Relaxed structures from a DFT study of N on O's site next to a vacancy of Ga in Ga2O3 (C2/m)

They can include metastable forms and reference structures, such as a clean host or a free molecule. Learned potentials proposed many of the starting structures, and made any amorphous part.

A periodic cell (Ga67NO101, charge -3, net moment 1 μB), relaxed in HSE06:
169
Lattice="-3.3507 -4.5598 -11.2842 -1.3888 -12.1593 5.641 -10.8679 6.0797 -5.6454" pbc="T T T"
Ga -13.548 1.513 -15.272
O -13.089 -4.547 -13.525
O -13.094 -1.512 -13.509
O -13.101 1.505 -13.491
Ga -10.173 -3.006 -12.942
Ga -10.169 0.072 -12.941
O -9.205 -1.472 -12.651
O -9.19 -4.516 -12.633
Ga -13.405 -6.086 -12.388
Ga -13.418 -3.035 -12.353
Ga -13.418 -0.002 -12.325
O -11.565 -6.075 -11.749
O -11.541 -3.017 -11.675
O -11.516 0.007 -11.653
O -5.353 -4.485 -11.632
O -13.6 -7.61 -10.98
O -7.343 -6.071 -11.049
O -13.596 -4.548 -10.968
O -7.449 -3.033 -10.899
O -13.581 -1.502 -10.938
Ga -11.727 -7.605 -10.286
Ga -11.73 -4.559 -10.259
Ga -11.666 1.527 -10.261
Ga -11.691 -10.607 -10.212
Ga -5.666 -6.073 -10.206
Ga -5.555 -3.04 -10.24
Ga -11.674 -1.538 -10.23
O -9.774 -10.555 -9.89
O -3.688 -6.073 -9.92
O -9.763 -1.603 -9.902
O -9.752 1.471 -9.92
O -9.891 -7.55 -9.821
O -9.9 -4.606 -9.787
Ga -8.794 -8.962 -9.592
Ga -8.791 -3.198 -9.601
Ga -8.789 -0.076 -9.629
O -11.991 -6.098 -9.175
O -12.028 -12.137 -9.073
O -12.123 -9.121 -9.083
O -5.862 -7.621 -9.076
O -5.875 -4.538 -9.06
O -12.145 -3.013 -9.096
O -5.853 -1.505 -9.082
O -12.011 -0.004 -9.091
O -11.985 3.035 -9.107
Ga -10.183 -6.122 -8.455
O -8.224 -3.044 -7.853
O -8.32 -0.026 -7.856
O -8.339 -12.15 -7.841
O -8.224 -9.139 -7.844
O -8.337 -6.124 -7.788
Ga -5.445 -10.647 -7.318
Ga -11.553 -8.966 -7.335
Ga -5.452 -7.606 -7.301
Ga -5.44 -4.557 -7.293
Ga -11.589 -3.162 -7.336
Ga -5.407 -1.511 -7.302
Ga -11.553 -0.052 -7.314
Ga -11.558 3.005 -7.328
O -10.454 -7.563 -7.093
N -10.456 -4.621 -7.149
O -4.454 -12.168 -7.041
O -10.584 -10.561 -7.03
O -4.46 -9.126 -7.019
O -4.466 -6.086 -7
O -4.448 -3.045 -7.014
O -10.583 -1.581 -7.044
O -10.56 1.48 -7.038
O -10.577 4.53 -7.008
Ga -8.681 -13.683 -6.669
Ga -8.673 -10.621 -6.702
Ga -8.612 -7.617 -6.654
Ga -8.589 -4.59 -6.665
Ga -2.53 -3.037 -6.687
Ga -8.663 -1.561 -6.715
Ga -8.657 1.498 -6.699
O -6.775 -13.664 -6.016
O -6.764 -10.656 -5.997
O -12.895 -9.125 -6.032
O -6.738 -7.623 -5.956
O -6.746 -4.56 -5.964
O -6.754 -1.498 -6.007
O -6.77 1.525 -6.012
O -12.996 -6.077 -5.886
O -8.83 -12.167 -5.277
O -8.8 -9.15 -5.251
O -2.702 -4.571 -5.271
O -8.78 -2.998 -5.253
O -2.73 -1.586 -5.298
O -8.818 0.001 -5.29
O -8.835 3.039 -5.275
O -8.77 -6.102 -5.182
Ga -6.924 -12.159 -4.607
Ga -6.919 -9.128 -4.575
Ga -13.072 -7.555 -4.645
Ga -6.929 -3.018 -4.565
Ga -6.931 0.007 -4.598
Ga -6.951 3.06 -4.587
Ga -6.931 -6.079 -4.542
O -5.024 -15.191 -4.276
O -5.007 -12.154 -4.286
O -5.01 -9.114 -4.263
O -11.152 -7.64 -4.281
O -11.144 -4.568 -4.347
O -5.031 -3.033 -4.273
O -11.149 -1.524 -4.301
O -5.027 0.037 -4.281
O -11.155 1.515 -4.294
O -5.018 -6.069 -4.245
Ga -4.026 -13.681 -3.996
Ga -4.022 -10.634 -3.982
Ga -10.173 -9.155 -3.987
Ga -4.026 -7.591 -3.966
Ga -10.196 -6.104 -4.021
Ga -4.034 -4.54 -3.96
Ga -10.173 -3.053 -4.025
Ga -4.046 -1.498 -4.011
Ga -10.173 0 -4.013
Ga -10.211 3.056 -4.002
O -7.247 -10.65 -3.422
O -7.252 -7.616 -3.404
O -7.259 -4.543 -3.407
O -7.236 -1.492 -3.418
O -7.275 1.538 -3.438
O -9.737 -3.059 -2.25
O -3.564 -1.504 -2.269
O -3.598 -13.698 -2.227
O -3.609 -10.615 -2.208
O -9.715 -9.137 -2.207
O -3.62 -7.578 -2.184
O -9.749 -6.098 -2.226
O -3.604 -4.536 -2.185
O -3.62 1.531 -2.182
Ga -6.785 -10.657 -1.644
Ga -6.823 -7.598 -1.632
Ga -6.814 -4.54 -1.635
Ga -6.787 -1.494 -1.621
O -5.786 -12.164 -1.368
O -5.844 -9.114 -1.351
O -11.96 -4.564 -1.388
O -5.833 -3.031 -1.354
O -5.85 -6.072 -1.347
Ga -3.81 -12.165 -1.08
Ga -10.064 -7.605 -1.05
Ga -10.066 -4.572 -1.079
Ga -3.932 -9.114 -1.022
Ga -3.936 -6.048 -1.022
Ga -3.913 -2.972 -1.006
Ga -3.916 -0.04 -1.006
O -2.05 -9.103 -0.376
O -8.177 -7.594 -0.354
O -2.035 -6.094 -0.376
O -8.195 -4.575 -0.385
O -1.996 -3.115 -0.38
O -4.133 -10.56 0.381
O -4.103 -7.569 0.379
O -10.237 -6.096 0.356
O -4.1 -4.551 0.384
Ga -2.219 -10.7 1.008
Ga -2.198 -7.622 1.025
Ga -2.205 -4.56 1.024
O -6.436 -9.066 1.391
Ga -5.44 -10.594 1.681
Ga -5.451 -7.527 1.668
O -2.517 -9.142 2.185
O -2.511 -6.096 2.187
O -2.555 -12.169 2.262
Ga -2.08 -12.176 4.007
Ga -2.09 -9.135 3.961

A periodic cell (Ga67NO101, net moment 2 μB), relaxed in HSE06:
169
Lattice="-3.3507 -4.5598 -11.2842 -1.3888 -12.1593 5.641 -10.8679 6.0797 -5.6454" pbc="T T T"
Ga -13.539 1.53 -15.281
O -13.107 -4.595 -13.519
O -13.073 -1.541 -13.518
O -13.09 1.532 -13.513
Ga -10.146 -3.021 -12.928
Ga -10.136 0.014 -12.922
O -9.155 -1.51 -12.692
O -9.186 -4.559 -12.647
Ga -13.427 -3.069 -12.375
Ga -13.408 -0.007 -12.385
Ga -13.42 -6.105 -12.337
O -11.557 -0.005 -11.756
O -11.546 -3.076 -11.695
O -11.53 -6.096 -11.646
O -5.39 -4.585 -11.643
O -13.591 -4.587 -10.952
O -13.59 -7.61 -10.93
O -7.475 -6.075 -10.903
O -7.436 -3.051 -10.912
Ga -11.743 -1.591 -10.337
Ga -11.739 1.471 -10.295
Ga -11.684 -10.65 -10.24
Ga -11.698 -7.604 -10.234
Ga -5.572 -6.036 -10.224
Ga -11.692 -4.563 -10.229
Ga -5.563 -3.016 -10.23
O -9.766 -7.602 -9.923
O -3.645 -6.081 -9.917
O -9.78 -4.52 -9.897
O -9.853 -1.558 -9.948
O -9.931 1.452 -9.716
Ga -8.781 -9.116 -9.606
Ga -8.817 -6.049 -9.609
Ga -8.768 -2.967 -9.61
O -11.924 -0.083 -9.198
O -11.983 -12.156 -9.08
O -12.016 -9.128 -9.089
O -12.016 -6.085 -9.082
O -5.883 -4.544 -9.071
O -12.124 -3.067 -9.1
O -5.889 -1.514 -9.052
O -12.16 3.02 -9.114
O -5.931 -7.553 -9.029
Ga -10.075 -0.186 -8.691
O -8.212 -12.134 -7.928
O -8.318 -9.124 -7.84
O -8.348 -6.081 -7.838
O -8.234 -3.043 -7.847
O -8.481 0.061 -7.748
Ga -11.53 -2.901 -7.363
Ga -11.778 3.009 -7.357
Ga -5.428 -13.75 -7.261
Ga -5.436 -10.663 -7.325
Ga -11.561 -9.106 -7.31
Ga -5.442 -7.593 -7.259
Ga -11.535 -6.024 -7.313
Ga -5.444 -4.551 -7.295
Ga -5.431 -1.512 -7.291
O -10.441 -1.473 -7.186
O -4.462 -12.199 -7.072
O -4.46 -9.128 -7.069
O -10.568 -10.613 -7.004
O -10.588 -7.576 -7.02
O -4.456 -6.074 -7.012
O -10.583 -4.485 -7.028
O -4.456 -3.035 -6.996
O -10.641 4.424 -7.022
N -11.46 1.076 -6.905
Ga -8.641 -13.612 -6.658
Ga -8.645 -10.685 -6.654
Ga -8.684 -7.613 -6.675
Ga -8.67 -4.546 -6.711
Ga -2.546 -3.036 -6.709
Ga -8.638 -1.54 -6.638
Ga -8.421 1.5 -6.589
O -6.739 -13.75 -5.988
O -6.725 -10.563 -6.019
O -12.917 -9.131 -6.024
O -6.789 -7.587 -5.986
O -12.883 -6.082 -6.015
O -6.776 -4.564 -5.989
O -12.867 -2.986 -6.019
O -6.76 -1.492 -5.976
O -6.64 1.528 -5.974
O -8.729 -12.149 -5.415
O -8.843 -9.141 -5.26
O -2.744 -7.622 -5.337
O -8.842 -6.091 -5.28
O -2.733 -4.573 -5.303
O -8.808 -3.039 -5.267
O -2.687 -1.515 -5.295
O -8.813 2.985 -5.286
O -8.783 0.047 -5.2
Ga -7.045 -12.149 -4.567
Ga -6.938 -9.124 -4.61
Ga -13.05 -7.654 -4.614
Ga -6.956 -6.083 -4.596
Ga -6.924 -3.044 -4.587
Ga -6.863 3.061 -4.56
Ga -6.888 -0.011 -4.526
O -11.14 -1.56 -4.352
O -5.037 -15.193 -4.274
O -5.071 -12.147 -4.284
O -5.018 -9.098 -4.259
O -11.152 -7.715 -4.256
O -11.143 -4.621 -4.273
O -11.156 1.549 -4.295
O -5.037 -6.074 -4.243
O -5.018 -3.027 -4.249
O -4.979 0.009 -4.245
Ga -4.077 -13.659 -3.991
Ga -4.059 -10.642 -4.003
Ga -10.186 -9.305 -3.975
Ga -4.023 -7.588 -3.988
Ga -10.182 -6.178 -3.989
Ga -4.041 -4.554 -3.981
Ga -10.161 -3.093 -3.992
Ga -4 -1.518 -3.969
Ga -10.202 -0.007 -4.01
Ga -10.157 3.053 -3.996
O -7.255 -10.609 -3.407
O -7.301 -7.607 -3.441
O -7.301 -4.558 -3.441
O -7.258 -1.532 -3.411
O -7.215 1.54 -3.43
O -3.581 -13.678 -2.223
O -3.591 -10.64 -2.219
O -9.792 -9.202 -2.167
O -3.571 -7.541 -2.202
O -9.747 -6.149 -2.204
O -3.625 -4.548 -2.18
O -9.732 -3.077 -2.213
O -3.583 -1.518 -2.181
O -3.571 1.542 -2.186
Ga -6.707 -10.623 -1.668
Ga -6.86 -7.624 -1.676
Ga -6.881 -4.546 -1.669
Ga -6.824 -1.514 -1.634
O -5.8 -12.17 -1.357
O -5.772 -9.076 -1.366
O -5.914 -6.078 -1.379
O -11.959 -4.64 -1.377
O -5.86 -3.054 -1.348
Ga -3.896 -12.167 -1.056
Ga -3.852 -9.106 -1.083
Ga -4.065 -6.058 -1.11
Ga -10.067 -4.604 -1.055
Ga -10.093 -7.657 -1.049
Ga -3.972 -3.01 -1.014
Ga -3.928 0.035 -1.028
O -1.475 -5.632 -0.69
O -8.18 -7.64 -0.369
O -8.2 -4.579 -0.367
O -2.106 -2.992 -0.3
O -3.965 -7.49 0.33
O -4.045 -10.62 0.36
O -10.23 -6.128 0.353
O -4.035 -4.63 0.372
Ga -2.175 -10.715 1.041
Ga -2.173 -7.746 1.149
Ga -2.206 -4.457 1.148
O -6.338 -9.089 1.335
O -6.404 -6.072 1.326
Ga -5.37 -7.56 1.623
Ga -5.38 -10.621 1.68
O -2.417 -6.102 2.113
O -2.526 -12.221 2.203
O -2.526 -9.217 2.234
Ga -2.093 -12.235 3.986

A periodic cell (Ga67NO101, charge +1, net moment 1 μB), relaxed in HSE06:
169
Lattice="-3.3507 -4.5598 -11.2842 -1.3888 -12.1593 5.641 -10.8679 6.0797 -5.6454" pbc="T T T"
Ga -13.522 1.515 -15.236
O -13.111 -4.578 -13.574
O -13.07 -1.527 -13.485
O -13.05 1.493 -13.457
Ga -10.13 -3.04 -12.979
Ga -10.186 0.014 -12.906
O -9.185 -4.568 -12.663
O -9.195 -1.504 -12.63
Ga -13.416 -6.103 -12.382
Ga -13.415 -3.089 -12.4
Ga -13.433 -0.013 -12.299
O -11.549 -6.081 -11.663
O -11.517 -3.075 -11.718
O -5.392 -4.568 -11.642
O -11.506 -0.021 -11.513
O -13.57 -4.552 -10.965
O -13.58 -7.618 -10.941
O -7.473 -6.067 -10.911
O -7.447 -3.036 -10.921
O -13.53 -1.493 -10.89
Ga -11.629 -1.679 -10.373
Ga -11.7 -7.618 -10.25
Ga -11.684 -10.657 -10.239
Ga -5.561 -6.059 -10.227
Ga -11.702 -4.595 -10.228
Ga -5.555 -3.037 -10.227
Ga -11.705 1.577 -10.237
O -9.784 -7.609 -9.917
O -3.636 -6.083 -9.895
O -9.791 -4.557 -9.924
O -9.792 -1.528 -9.893
O -9.832 1.503 -9.835
Ga -8.785 -9.121 -9.629
Ga -8.81 -6.079 -9.615
Ga -8.775 -3.055 -9.609
Ga -8.806 -0.005 -9.606
O -12.03 -9.136 -9.089
O -5.892 -7.594 -9.069
O -12.037 -6.096 -9.086
O -5.888 -4.558 -9.075
O -12.02 -3.03 -9.099
O -5.884 -1.512 -9.077
O -12.064 3.092 -9.129
O -12.02 -12.165 -9.048
O -12.138 0.37 -8.578
O -8.3 -12.146 -7.85
O -8.33 -9.123 -7.851
O -8.234 -3.067 -7.869
O -8.272 0.039 -7.861
O -8.335 -6.084 -7.847
Ga -5.438 -10.662 -7.35
N -11.985 0.903 -7.399
Ga -11.785 2.938 -7.353
Ga -5.43 -13.742 -7.268
Ga -11.567 -9.102 -7.32
Ga -5.45 -7.605 -7.294
Ga -11.543 -6.034 -7.316
Ga -5.45 -4.565 -7.298
Ga -11.483 -2.883 -7.309
Ga -5.442 -1.527 -7.299
O -4.454 -9.133 -7.059
O -4.465 -12.191 -7.047
O -10.595 -10.628 -6.977
O -10.586 -7.583 -7.023
O -4.458 -6.089 -7.001
O -10.576 -4.513 -7.042
O -4.446 -3.05 -7.016
O -10.471 -1.481 -6.989
O -10.655 4.387 -7.012
Ga -8.661 -13.67 -6.687
Ga -8.668 -10.638 -6.684
Ga -8.678 -7.598 -6.691
Ga -8.672 -4.55 -6.696
Ga -2.539 -3.033 -6.7
Ga -8.688 -1.528 -6.735
Ga -8.396 1.479 -6.652
O -6.781 -13.687 -5.992
O -6.769 -10.643 -6.033
O -12.909 -9.129 -6.018
O -6.79 -7.618 -6.002
O -12.892 -6.078 -6.017
O -6.776 -4.582 -5.998
O -6.79 -1.5 -6.011
O -6.632 1.543 -6
O -8.844 -12.152 -5.27
O -8.84 -9.143 -5.269
O -8.834 -6.098 -5.276
O -8.797 -3.079 -5.267
O -2.694 -1.521 -5.299
O -8.781 0.085 -5.304
O -8.8 2.997 -5.289
O -2.7 -4.591 -5.244
Ga -6.939 -12.159 -4.597
Ga -6.934 -9.118 -4.608
Ga -13.061 -7.578 -4.629
Ga -6.956 -6.087 -4.593
Ga -6.953 -3.044 -4.6
Ga -6.897 -0.018 -4.582
Ga -6.874 3.066 -4.577
O -11.126 1.555 -4.454
O -5.027 -15.206 -4.252
O -5.021 -12.16 -4.288
O -5.016 -9.113 -4.298
O -11.158 -7.623 -4.278
O -5.043 -6.09 -4.277
O -11.154 -4.584 -4.272
O -5.046 -3.008 -4.303
O -11.153 -1.551 -4.286
O -4.996 0.009 -4.27
Ga -10.197 0 -4.093
Ga -4.04 -13.682 -3.986
Ga -4.036 -10.638 -4.008
Ga -10.19 -9.146 -3.988
Ga -4.039 -7.596 -3.982
Ga -10.17 -6.106 -3.978
Ga -4.1 -4.543 -4.003
Ga -10.15 -3.068 -4.005
Ga -4.021 -1.516 -3.983
Ga -10.149 3.047 -3.99
O -7.225 1.534 -3.461
O -7.243 -10.629 -3.439
O -7.294 -7.616 -3.428
O -7.278 -4.569 -3.432
O -7.294 -1.513 -3.441
O -3.56 -13.689 -2.218
O -3.578 -10.639 -2.23
O -9.824 -9.2 -2.182
O -3.583 -7.574 -2.215
O -9.768 -6.149 -2.188
O -3.725 -4.485 -2.221
O -9.728 -3.08 -2.218
O -3.588 -1.516 -2.201
O -3.598 1.53 -2.199
Ga -6.7 -10.633 -1.689
Ga -6.821 -7.607 -1.656
Ga -6.839 -4.566 -1.659
Ga -6.854 -1.507 -1.665
O -5.799 -12.186 -1.386
O -5.774 -9.091 -1.37
O -5.851 -6.083 -1.358
O -11.976 -4.635 -1.357
O -5.891 -3.028 -1.346
Ga -3.901 -12.164 -1.068
Ga -3.857 -9.106 -1.076
Ga -3.935 -6.04 -1.119
Ga -10.111 -7.656 -1.019
Ga -10.068 -4.599 -1.049
Ga -4.004 -3.001 -1.023
Ga -3.925 0.009 -1.043
O -1.867 -5.733 -0.769
O -2.01 -9.094 -0.362
O -8.17 -7.631 -0.359
O -8.188 -4.592 -0.367
O -2.111 -2.981 -0.325
O -4.06 -10.631 0.349
O -3.978 -7.511 0.353
O -10.234 -6.13 0.372
O -4.071 -4.588 0.362
Ga -2.186 -10.675 1.04
Ga -2.193 -4.496 1.024
Ga -2.17 -7.728 1.117
O -6.352 -9.086 1.368
O -6.414 -6.087 1.372
Ga -5.365 -7.567 1.644
Ga -5.395 -10.629 1.655
O -2.426 -6.086 2.099
O -2.535 -12.181 2.21
O -2.559 -9.186 2.241
Ga -2.084 -12.253 3.988

A periodic cell (Ga67NO101, charge +2), relaxed in HSE06:
169
Lattice="-3.3507 -4.5598 -11.2842 -1.3888 -12.1593 5.641 -10.8679 6.0797 -5.6454" pbc="T T T"
Ga -13.434 1.568 -15.274
O -13.104 -4.551 -13.533
O -13.038 -1.527 -13.498
O -13.043 1.534 -13.489
Ga -10.152 0.08 -12.96
Ga -10.182 -3 -12.926
O -9.189 -1.475 -12.669
O -9.168 -4.516 -12.574
Ga -13.429 -6.09 -12.41
Ga -13.424 -3.039 -12.361
Ga -13.357 -0.012 -12.343
O -11.585 -6.093 -11.748
O -5.423 -4.638 -11.663
O -11.549 -3.042 -11.666
O -11.491 0.01 -11.656
O -13.631 -7.627 -10.999
O -13.64 -4.553 -10.984
O -7.442 -3.088 -10.93
O -13.553 -1.511 -10.942
Ga -11.657 -10.607 -10.251
Ga -11.772 -7.614 -10.333
O -7.619 -6.066 -10.301
Ga -11.821 -4.562 -10.308
Ga -5.318 -6.073 -10.215
Ga -5.542 -3.024 -10.223
Ga -11.674 -1.597 -10.211
Ga -11.663 1.421 -10.229
O -3.488 -6.068 -9.952
O -9.762 -1.649 -9.904
O -9.774 1.449 -9.908
O -9.951 -7.488 -9.775
O -10.032 -4.63 -9.774
Ga -8.835 -8.915 -9.608
Ga -8.817 -3.257 -9.602
Ga -8.804 -0.109 -9.626
N -7.908 -5.358 -9.344
O -12.158 -6.106 -9.174
O -11.992 -12.131 -9.101
O -12.127 -9.117 -9.095
O -5.779 -7.542 -9.079
O -5.692 -4.563 -9.075
O -12.176 -3.065 -9.061
O -5.911 -1.532 -9.074
O -12.012 -0.069 -9.074
O -12.054 2.936 -9.024
Ga -10.457 -6.082 -8.446
O -8.146 -5.954 -8.238
O -8.336 -12.136 -7.858
O -8.271 -9.091 -7.846
O -8.273 -3.03 -7.834
O -8.338 -0.02 -7.849
Ga -11.536 -8.956 -7.36
Ga -5.45 -13.67 -7.253
Ga -5.455 -10.624 -7.29
Ga -5.407 -7.58 -7.29
Ga -5.35 -4.543 -7.269
Ga -11.546 -3.217 -7.343
Ga -5.51 -1.555 -7.297
Ga -11.57 -0.098 -7.296
Ga -11.561 2.971 -7.247
O -10.438 -7.474 -7.114
O -10.443 -4.686 -7.113
O -10.591 4.515 -7.064
O -4.476 -12.15 -7.018
O -10.582 -10.533 -7.029
O -4.462 -9.11 -7.009
O -4.401 -6.076 -6.99
O -4.417 -3.001 -6.965
O -10.601 -1.633 -7.012
O -10.596 1.448 -6.997
Ga -8.685 -13.64 -6.679
Ga -8.671 -10.639 -6.721
Ga -2.486 -3.035 -6.702
Ga -8.686 -1.519 -6.702
Ga -8.675 1.497 -6.679
Ga -8.641 -4.437 -6.581
Ga -8.672 -7.75 -6.532
O -6.798 -13.691 -5.982
O -6.791 -10.634 -5.989
O -12.872 -9.023 -6.015
O -6.788 -7.57 -6.033
O -6.753 -4.57 -6.025
O -12.896 -3.132 -6.01
O -6.794 -1.538 -5.962
O -6.791 1.516 -5.986
O -8.793 -6.083 -5.352
O -8.844 -12.173 -5.282
O -2.652 -4.535 -5.287
O -2.627 -1.432 -5.252
O -8.834 -0.016 -5.275
O -8.803 3.028 -5.3
O -8.825 -9.154 -5.233
O -8.82 -3.033 -5.233
Ga -6.961 -12.16 -4.58
Ga -6.909 -9.142 -4.563
Ga -6.903 -6.075 -4.599
Ga -6.945 0.009 -4.567
Ga -6.924 3.058 -4.602
Ga -13.072 -7.772 -4.479
Ga -6.907 -3.002 -4.545
O -11.162 -7.652 -4.359
O -11.192 -4.579 -4.389
O -4.999 -15.185 -4.288
O -5.015 -9.123 -4.253
O -5 -6.09 -4.285
O -11.195 -1.516 -4.296
O -11.169 1.546 -4.306
O -5.049 -12.163 -4.242
O -4.973 -3.027 -4.238
O -5.002 0.025 -4.248
Ga -10.2 -6.105 -4.082
Ga -4.02 -13.661 -3.981
Ga -4.039 -10.654 -3.979
Ga -10.195 -9.188 -3.967
Ga -4.002 -7.61 -3.989
Ga -4.009 -4.576 -4.019
Ga -10.224 -3.044 -4.017
Ga -4.024 -1.489 -3.951
Ga -10.206 0.009 -4.014
Ga -10.104 3.012 -3.982
O -7.258 -7.598 -3.451
O -7.304 -10.641 -3.432
O -7.23 -4.55 -3.445
O -7.205 -1.501 -3.389
O -7.25 1.538 -3.427
O -9.768 -6.1 -2.293
O -9.781 -3.073 -2.259
O -3.607 -13.636 -2.173
O -3.616 -10.7 -2.18
O -9.732 -9.146 -2.208
O -3.582 -7.618 -2.204
O -3.545 -4.624 -2.24
O -3.529 1.579 -2.249
O -3.651 -1.51 -2.113
Ga -6.885 -10.612 -1.662
Ga -6.796 -7.604 -1.671
Ga -6.81 -4.557 -1.658
Ga -6.783 -1.497 -1.592
O -5.963 -12.166 -1.353
O -5.821 -9.14 -1.372
O -5.818 -6.078 -1.378
O -12.017 -4.588 -1.434
O -5.81 -3.041 -1.3
Ga -4.14 -12.17 -1.097
Ga -3.892 -9.138 -1.08
Ga -10.038 -7.604 -1.077
Ga -10.083 -4.589 -1.106
Ga -3.914 -3.166 -1.14
Ga -3.916 0.127 -1.114
Ga -3.926 -6.119 -1.043
O -8.152 -7.594 -0.394
O -2.056 -6.075 -0.355
O -8.186 -4.564 -0.413
O -2.097 -2.967 -0.35
O -10.199 -6.079 0.295
O -4.016 -10.734 0.354
O -4.079 -7.609 0.361
O -4.103 -4.487 0.372
Ga -2.221 -7.545 1.056
Ga -2.232 -4.533 1.084
Ga -2.227 -10.508 1.168
O -6.388 -9.073 1.338
O -6.398 -5.971 1.367
Ga -5.426 -10.595 1.624
Ga -5.442 -7.513 1.649
O -2.452 -12.188 2.106
O -2.558 -6.046 2.216
O -2.578 -9.051 2.251
Ga -2.092 -12.204 3.951

A periodic cell (Ga67NO101, charge +3, net moment 1 μB), relaxed in HSE06:
169
Lattice="-3.3507 -4.5598 -11.2842 -1.3888 -12.1593 5.641 -10.8679 6.0797 -5.6454" pbc="T T T"
Ga -13.464 1.54 -15.275
O -13.105 -4.545 -13.518
O -13.042 -1.525 -13.494
O -13.044 1.53 -13.491
Ga -10.159 0.041 -12.956
Ga -10.167 -3.019 -12.949
O -9.181 -1.497 -12.668
O -9.155 -4.523 -12.605
Ga -13.44 -6.09 -12.415
Ga -13.443 -3.029 -12.369
Ga -13.37 -0.008 -12.345
O -11.554 -6.045 -11.725
O -5.416 -4.604 -11.672
O -11.509 -3.096 -11.648
O -11.499 -0.018 -11.647
O -13.597 -7.59 -10.975
O -13.679 -4.556 -10.97
O -7.394 -3.025 -10.957
O -13.54 -1.557 -10.926
O -7.58 -5.949 -10.541
Ga -11.894 -4.588 -10.364
Ga -11.737 -7.628 -10.339
Ga -5.502 -3.021 -10.251
Ga -11.665 -10.619 -10.239
Ga -5.449 -6.058 -10.188
Ga -11.654 -1.58 -10.24
Ga -11.689 1.43 -10.217
O -3.574 -6.064 -9.933
O -9.734 -1.553 -9.918
O -9.8 1.501 -9.902
O -9.33 -4.735 -9.839
O -9.935 -7.508 -9.747
Ga -8.825 -8.953 -9.594
Ga -8.629 -2.953 -9.582
Ga -8.785 0.002 -9.62
N -8.222 -5.428 -9.548
O -12.003 -6.039 -9.185
O -12.005 -12.139 -9.092
O -12.114 -9.109 -9.086
O -5.848 -7.554 -9.066
O -5.782 -4.527 -9.078
O -11.904 -3.148 -9.12
O -5.938 -1.54 -9.085
O -12.009 -0.084 -9.073
O -12.079 2.94 -9.009
O -8.263 -5.989 -8.366
Ga -10.417 -6.236 -8.302
O -8.327 -12.144 -7.871
O -8.292 -9.103 -7.821
O -8.225 -2.988 -7.813
O -8.341 0.007 -7.84
Ga -5.442 -13.662 -7.269
Ga -5.466 -10.618 -7.291
Ga -11.568 -9.033 -7.331
Ga -5.43 -7.578 -7.293
Ga -5.365 -4.543 -7.294
Ga -11.51 -3.232 -7.324
Ga -5.517 -1.557 -7.308
Ga -11.569 -0.098 -7.292
O -10.377 -4.693 -7.194
Ga -11.586 2.981 -7.228
O -10.599 4.521 -7.058
O -4.474 -12.141 -7.024
O -10.588 -10.578 -7.016
O -4.474 -9.104 -7.008
O -10.47 -7.563 -7.017
O -4.414 -6.077 -6.998
O -4.422 -3.003 -6.981
O -10.589 -1.635 -7.015
O -10.609 1.457 -6.992
Ga -8.663 -13.647 -6.712
Ga -8.673 -10.663 -6.715
Ga -2.498 -3.037 -6.702
Ga -8.685 -1.481 -6.665
Ga -8.692 1.52 -6.663
Ga -8.616 -4.428 -6.579
Ga -8.669 -7.789 -6.481
O -6.781 -13.672 -5.996
O -6.794 -10.633 -5.984
O -12.895 -9.056 -5.992
O -6.797 -7.572 -6.022
O -6.763 -4.582 -6.041
O -12.879 -3.16 -6.039
O -6.792 -1.526 -5.958
O -6.802 1.523 -5.98
O -8.805 -6.091 -5.363
O -8.843 -12.158 -5.29
O -2.667 -4.557 -5.286
O -2.629 -1.436 -5.259
O -8.844 -0.008 -5.268
O -8.829 3.041 -5.286
O -8.833 -9.174 -5.197
O -8.821 -3.031 -5.241
Ga -6.966 -12.167 -4.588
Ga -6.909 -6.086 -4.597
Ga -6.94 0.013 -4.572
Ga -6.937 3.057 -4.599
Ga -6.927 -9.153 -4.542
Ga -13.089 -7.769 -4.462
Ga -6.906 -3.001 -4.544
O -11.178 -4.567 -4.413
O -4.989 -15.187 -4.284
O -5.038 -9.12 -4.255
O -11.183 -7.628 -4.34
O -5.007 -6.096 -4.29
O -4.981 -3.031 -4.25
O -11.191 -1.51 -4.292
O -5.004 0.019 -4.258
O -11.188 1.549 -4.29
O -5.061 -12.187 -4.243
Ga -10.201 -6.092 -4.072
Ga -4.012 -13.669 -3.975
Ga -4.1 -10.661 -3.976
Ga -4.018 -7.614 -3.994
Ga -4.022 -4.58 -4.012
Ga -10.218 -3.034 -4.009
Ga -4.026 -1.495 -3.956
Ga -10.213 0.022 -4.002
Ga -10.149 3.035 -3.98
Ga -10.213 -9.147 -3.942
O -7.238 -4.556 -3.454
O -7.305 -10.657 -3.424
O -7.276 -7.601 -3.444
O -7.224 -1.502 -3.397
O -7.265 1.534 -3.433
O -9.764 -6.093 -2.286
O -3.525 1.564 -2.257
O -3.578 -13.632 -2.174
O -3.602 -10.705 -2.2
O -9.732 -9.132 -2.193
O -3.551 -7.641 -2.221
O -3.563 -4.628 -2.234
O -9.764 -3.064 -2.249
O -3.645 -1.525 -2.129
Ga -6.893 -10.619 -1.652
Ga -6.809 -7.615 -1.664
Ga -6.811 -4.575 -1.667
Ga -6.77 -1.5 -1.618
O -5.961 -12.172 -1.363
O -5.822 -9.147 -1.38
O -5.818 -6.095 -1.383
O -12.001 -4.575 -1.434
O -5.829 -3.052 -1.306
Ga -4.14 -12.17 -1.099
Ga -3.892 -9.148 -1.084
Ga -10.051 -7.596 -1.064
Ga -3.922 -6.133 -1.055
Ga -10.077 -4.589 -1.101
Ga -3.931 -3.164 -1.125
Ga -3.905 0.099 -1.115
O -8.161 -7.592 -0.382
O -2.058 -6.085 -0.357
O -8.184 -4.56 -0.408
O -2.121 -2.973 -0.338
O -4.015 -10.734 0.34
O -4.073 -7.626 0.347
O -10.209 -6.076 0.307
O -4.117 -4.502 0.375
Ga -2.22 -7.533 1.059
Ga -2.247 -4.526 1.086
Ga -2.222 -10.51 1.158
O -6.394 -9.084 1.336
O -6.405 -5.989 1.371
Ga -5.424 -10.604 1.618
Ga -5.442 -7.53 1.635
O -2.453 -12.174 2.107
O -2.568 -9.049 2.234
O -2.571 -6.045 2.217
Ga -2.088 -12.192 3.953
